First-principles data

| Compound | Symmetry | Case | Method | Remark | Result |
|---|---|---|---|---|---|
| CdHg2ZnTe4 | P-42m | Ag substituting for Zn, 1 in 4 | r²SCAN | - | a-axis lattice constant 6.466 Å; cell parameter along the c axis 6.445 Å; doped-site bond distance d<sub>avg</sub>, averaged over the 4 nearest neighbours 2.765 Å; volume change per atom 0.417 % |
| ordered Hf<sub>0.5</sub>Zr<sub>1.25</sub>Ti<sub>0.25</sub>CN | C2/m | - | GGA-PBEsol | - | ΔE<sub>f</sub> -1.4 eV/atom |
| ordered In<sub>0.75</sub>Al<sub>0.25</sub>As | I-42m | neutral As-on-Al antisite, 40-atom cell, chemical potentials of the pure elements | SevenNet-l3i5+D3(BJ) (machine-learned potential) | - | E<sub>form</sub> 1.7 eV |
| (001)-oriented EuI<sub>2</sub> surface | Pnma | slab thickness = 8.2 Å | HSE06 | - | calculated energy gap 2.5 eV |
| ordered GaP<sub>0.25</sub>As<sub>0.25</sub>Sb<sub>0.5</sub> | Pmm2 | neutral As-on-Ga antisite (next to 2 P and 2 Sb), 32-atom cell, chemical potentials of the pure elements | GGA-PBEsol | - | E<sub>form</sub> 1.3 eV |
| ordered GaSe<sub>0.375</sub>S<sub>0.625</sub> | P1 | neutral Ga vacancy (site 2 of 8), periodic cell with 32 atoms | TASK | doubtful | total spin magnetic moment of the cell 1 μB |
| PdPt2NiGe2 | P3m1 | (11-20) surface, 8.0 Å film | r²SCAN | - | electron work function 4.9 eV |
| Na<sub>3</sub>Bi | P-3c1 | Ge dopant on a Bi site, 1-in-6 replacement | SCAN+rVV10 | doubtful: the moment doesn't fit the electron count, so bands are partly filled on this k-mesh | total spin magnetic moment of the cell 1.111 μB; largest single-site spin moment (m<sub>max</sub>) 0.260 μB |